Simulation summary

HSE06 run on Y4N2STe2 in C2/m, (110) surface, 11.1 Å film finished: ionization energy = 5.28 eV
PET-OMAD-S (machine-learned potential) run on NbRu5Al4(110) in P4/mmm, film thickness 4.3 Å finished: surface energy = 2.40 J/m2
r²SCAN run on Rh6PtGa in C2/m, neutral Ga-on-Rh antisite (next to 2 Ga, 2 Pt and 8 Rh), 32-atom cell, from the pure elements finished: formation energy = -1.04 eV
vdW-DF-cx run on CdZnS2(110) in I-42d, film thickness 4.0 Å finished: electron affinity = 3.30 eV
HSE06 run on HfO2 (hafnium oxide) in C2/m, (100) facet, film thickness 5.2 Å finished: theoretical band gap = 5.41 eV; vs expt.: bulk HfO2 (monoclinic, P21/c): band gap 5.8 eV
HSE06 run on Fr4K2I3Cl3 in P-3m1 finished: energy of mixing from Fr2KI3 and Fr2KCl3 in the P-3m1 structure = 13.66 meV/atom
HSE03 run on RbBaHgBi(110) in F-43m, film thickness 11.9 Å finished: electron affinity = 1.95 eV
PBEsol run on Ti2RuAl3 in P63/mmc finished: elastic constant C33 = 285.3 GPa, elastic constant C44 = 105.6 GPa, Poisson's ratio (Hill average) = 0.240, longitudinal speed of sound in a polycrystal = 7.349 km/s, transverse speed of sound in a polycrystal = 4.298 km/s, elastic Debye temperature = 572.4 K